When SbSiTe3 in R-3 is calculated with derived from perturbation theory for the dielectric response (r²SCAN), the greatest of the three principal refractive indices is 4.28 and the average Born effective charge of Sb is 5.25 e. We ran r²SCAN+D4 on the (0001) facet of alpha-bismuth(III) selenide and found that its ionization potential (IP) is 5.9 eV.